DFT results

With PBEsol+SOC, we obtain for ditantalum silicide (Ta₂Si) (space group I4/mcm) a volume of 15.8 Å^3/atom.